formula  space group  system  theory  remark  result
a-InGaO (In:Ga = 3:1)  -  In atom (bonded to 5 O; to 6 O without the defect; 3.43 Å from the defect) at an O vacancy with one H 3.2 Å away (charge -1; as H on metal; the missing O was bonded to 4 In; the metals nearest to the vacant site are In at 1.8 Å, In at 1.8 Å, In at 2.4 Å, In at 3.8 Å and In at 3.8 Å)  HSE06 on r2SCAN geometries  such values missed their lab check, which had only other elements; a learned potential made the glass; metals trap two of the electrons, and in HSE06 such forms are almost never as stable as charge +1  ¹¹⁵In quadrupole coupling C_Q (eQV_zz/h) 324 MHz
wurtzite AlN with Y on 8.33% of the cation sites  -  (0001) film at +2% biaxial strain, one quasi-random Al44Y4N48 cell, uniform polarization reversal through the layered hexagonal structure  PBEsol  -  c-axis spontaneous polarization, half the polarization change on switching 115.2 μC cm⁻²
SiO₂ on Si₀.₅Ge₀.₅(001) coherently strained to Si  -  Si dangling bond (backed by two Si and one Ge, a centre of the Pb family) near the interface, 0.9 Å into the Si0.5Ge0.5 from interface 1, total charge 0, reaction: Si-F + H2O → Si-OH + HF  HISS + transition-state theory with a kT/h prefactor  one path at one site in one model; not checked against measurements  zero-point-corrected log10 of the reverse reaction rate in s⁻¹ at 125 °C 0.3; zero-point-corrected log10 of the reverse reaction rate in s⁻¹ at 400 °C 5.7
pristine (101̄0)-oriented slab of wurtzite-phase ZnO  -  surface O atom (bonded to Zn, and to Si of the adsorbate; 1.3 Å above the adsorbate-free surface's top heavy atom) beside the adsorbed product of the step SiH3* → SiH2* + H* (earlier: SiH3(NiPr2) dissociates at its bond to NiPr2), coverage 0.75 per nm²  r2SCAN on r2SCAN+rVV10 geometries  the product may have lower forms  net Bader charge of the oxygen atom in the ground state -1.49 e; final-state partial charge on O from Bader analysis, including the charge of the core hole -0.86 e
initially bare α-Al2O3(1-102), after replacing 6.6 O per nm² by 2 Br each  -  reaction O(surface) + 2 HBr(g) → 2 Br(surface) + H2O(g), 1.22 nm² cell  r2SCAN+rVV10  not checked against measurements; a rebuilt layer, which a real surface needn't reach  average reaction energy from zero to this coverage -0.41 eV; average ΔE of reaction over the coverage range from 4.1 per nm² to the present coverage 0.59 eV
OH-terminated m-HfO₂(001) (7.6 bridging OH nm⁻²)  -  surface Hf atom (bonded to 6 O, and to N of the adsorbate; 1.1 Å below the adsorbate-free surface's top heavy atom) beside intact adsorbed aniline, coverage 0.95 per nm²  r2SCAN+rVV10  -  d_min(Hf–O) 2.01 Å; length of the longest hafnium–oxygen bond 2.23 Å; Hf(surface)-N(adsorbate) bond distance 2.43 Å
zinc-blende AlAs  F-43m  Al on As's site, net spin 1 μB at charge -1 and 0 μB at charge -2  HISS  such values missed their lab check  emission FWHM at 0 K for hole capture in charge state -2 0.21 eV
amorphous In-Ga-Zn oxide (In:Ga:Zn = 3:2:1)  -  Zn atom (bonded to 3 O; to 4 O without the defect; 2.31 Å from the defect) at an O vacancy with one H 2.9 Å away (charge -1; as H on metal; the missing O was bonded to 1 In, 1 Ga and 2 Zn; the metals nearest to the vacant site are Ga at 1.7 Å, In at 1.9 Å, Zn at 2.2 Å, Zn at 2.3 Å and In at 3.6 Å)  HSE06 on r2SCAN geometries  such values missed their lab check; a learned potential made the glass; it may ionize in a larger cell; metals trap two of the electrons, and in HSE06 such forms are almost never as stable as charge +1  zinc-67 quadrupolar coupling C_Q 42.4 MHz